Within DD-RSH-CAM, P on As's site in Al8SbAs7 (space group F-43m) (an ordered alloy, on the 24g site with 4 Al neighbours at a mean 2.47 Å) is found to have a distance from the P atom to its nearest neighbour, Al (charge 0) of 2.39 Å and a displacement of the P atom from the lattice site (charge 0) of 0.00 Å.